{"formula": "triclinic C10H10Cl2N2Si", "sg": "P-1, #2", "xc": "r2SCAN+rVV10", "me* [m_e]": 3.70}